Calculated properties

CsMnI3 (space group P63/mmc) / PBE / computed band gap: 1.86 eV
cubic Zr₃CrN₄ (space group Pm-3m), lattice parameters set to HfZr₃N₄ values / SCAN / computed band gap: 0.00 eV